crystal & symmetry & functional & result \\
\hline
tetragonal KCuC2 & P4/mmm & SG4 & formation energy 0.42 eV per atom \\
Zr3Te2 & I4/mmm & BEEF-vdW & volume 26.6 Å³ per atom \\